First-principles data

We ran PBEsol+SOC on the Ta-Ru-Co-Zn compound TaRuCoZn (F$\bar{4}$3m) and found that its electronic density of states near the Fermi level (within about 0.2 eV) is 0.164 states/eV per atom.